DFT results

compound  space group  case  functional  E_surf [J m⁻²]
Fe2O(SO4)2(010) surface  No. 64  -  r²SCAN+U  0.54
Fe3Co4Ga(11-20) surface  No. 166  -  r2SCAN  2.52
LiRhGeO4(110) surface  No. 74  -  r2SCAN  1.30
Ag2HgSnTeS3(100) surface  No. 1  -  r2SCAN  0.23
LaAgSb2(102) surface  No. 129  -  r2SCAN  0.72
Ni2Ga(11-22) surface  No. 194  spin-paired calculation  r2SCAN  2.02
Sr2SbH(110) surface  No. 129  -  r²SCAN+rVV10  0.70
Mo3Os2C(111) surface  No. 213  -  r2SCAN  3.07